Si0.5Ge0.5(100)-(2×1), with one Cl on each dimer atom, etch step (*Si)SiCl3 + H(g) → *Si• + SiHCl3(g) (H• breaking the last Si-Si back bond; once the site has reacted with 2 Cl2), at a site where one Si atom starts bonded to Cl at 2.05, Cl at 2.06, Cl at 2.06, Si at 2.46 Å, 1.22 nm² cell | RPBE//r2SCAN+rVV10 (remark: not checked against measurements; includes the strain of a crowded layer; one random arrangement of the alloy) | adsorption energy of the unreacted molecule (negative = exothermic): 0.07 eV | reaction energy from the separated reactants to the separated products: -4.89 eV | energy of reaction from the isolated reactants to the adsorbed products, without desorption: -4.69 eV | energy to desorb the gaseous product: -0.20 eV
bare Ge(111), with adatoms and rest atoms (2×2), etch step XeF2(g) → 2 F (each on 1 Ge) + Xe (near the surface, with no covalent bond to it) (XeF2 breaking its Xe-F bond), lateral cell size: 1.66 nm² | rev-vdW-DF2//r2SCAN+rVV10 (remark: not checked against measurements) | adsorption energy of the pre-reaction complex (negative if exothermic): -0.37 eV | E(product) − E(separated reactants): -4.70 eV